At the r2SCAN molecular dynamics level, the recoil ejection of F from the surface of fluorinated m-HfO2(001) (7.6 bridging F nm⁻²), further modified with 5.7 nm⁻² of O each replaced by 2 F (1.06 nm² slab at 0 K, F launched at 16.62 eV along the outward normal from 2.37 Å below the top atom, 3 bonds to substrate Hf, single run) shows a restoring force F acting on the recoiling F atom at 4.18 fs of 2.71 eV/Å, a restoring force F acting on the recoiling F atom at 8.55 fs of 7.42 eV/Å, a restoring force F acting on the recoiling F atom at 12.65 fs of 9.57 eV/Å, a restoring force F acting on the recoiling F atom at 18.45 fs of 4.60 eV/Å, a restoring force F acting on the recoiling F atom at 25.92 fs of 2.59 eV/Å and a restoring force F acting on the recoiling F atom at 34.25 fs of 1.95 eV/Å.

At the r2SCAN molecular dynamics level, the recoil ejection of F from the surface of clean TiN(100) after replacing N with 3 F at 5.6 nm⁻² (0.71 nm² slab at 0 K, F launched at 10.77 eV along the outward normal from 2.81 Å below the top atom, 3 bonds to substrate Ti, single run) shows a restoring force F acting on the recoiling F atom at 47.58 fs of 0.86 eV/Å, a restoring force F acting on the recoiling F atom at 56.26 fs of 0.71 eV/Å, a restoring force F acting on the recoiling F atom at 67.34 fs of 0.50 eV/Å, a restoring force F acting on the recoiling F atom at 77.07 fs of 0.38 eV/Å and a restoring force F acting on the recoiling F atom at 89.36 fs of 0.24 eV/Å.